Computed values

Within GGA-PBEsol, the (110) surface of Mn5FeCo4 (P4/mmm) (4.0 Å film) (remark: doubtful) is found to have a density of states within about 0.2 eV of the Fermi level of 1.504 states/eV per atom, a spin polarisation near the Fermi level of 36.49 % and a largest spin moment on one atom of 2.925 μB.

The (001) facet of RhIn₄ (P4/mmm) (6.0 Å thick) was studied in WC (remark: doubtful: it includes the strain energy of another functional's geometry), where its surface energy equals 0.71 J/m2.

A Cd dopant on a Cu site (Cd_Cu) in Rb₂NaCuF₆ (Fm3̄m) (1 of 4 replaced) was studied in optB86b-vdW (remark: doubtful: the moment doesn't fit the electron count, so bands are partly filled on this k-mesh), where its net spin moment of the cell equals 6.508 μB and its largest spin moment on one atom equals 1.015 μB.

Within r²SCAN+rVV10, a neutral Co monovacancy (V_Co) (next to 8 Co, 1 Mo and 3 Ta) in Ta₂MoCo₉ (P3̄m1) (36-atom simulation cell) is found to have a density of states within about 0.4 eV of the Fermi level of 0.790 states/eV per atom.

Rh₄NiZn (C2/m) was studied in r²SCAN+rVV10, where its density of states within about 0.2 eV of the Fermi level equals 1.357 states/eV per atom.

Within HSE, the (100) facet of CsK₂Au₂ (Cmc2₁) (7.7 Å thick) is found to have a density of states within about 0.2 eV of the Fermi level of 0.500 states/eV per atom.

The (001) surface of Sc4FeGa (C2/c) (10.6 Å film) was studied in r²SCAN, where its work function equals 3.22 eV.

Within r²SCAN, the (100) facet of TiTaNbMo₆ (Fmm2) (9.1 Å thick) (remark: doubtful) is found to have a density of states within about 0.2 eV of the Fermi level of 0.896 states/eV per atom.